1. N on O's site with added F near the interface of amorphous SiO2 on amorphous InGaZnO4, 1.3 Å into the amorphous InGaZnO4 from interface 1: HISS (remark: one site in one model; a metastable level in HSE06; the glass itself may hold the carrier; its depth differs with its charge; the same calculation in HSE06 missed its lab check) Et − Ev (-1/-2), a-InGaZnO4 3.07 eV
2. O vacancy next to 2 substitutional N on 2 neighboring O sites, near the interface of amorphous Al2O3 on amorphous InGaZnO4, 0.6 Å into the a-Al2O3 from interface 1: TASK (remark: one site in one model; one charge is only metastable; involves a charge at which two N have bonded as N2 or its anion; the defect moves or rebonds away from this site; includes a wider rearrangement of the stack; an unsure charge correction; the same calculation in HSE06 missed its lab check) Et − Ev (+6/+5), a-InGaZnO4 4.42 eV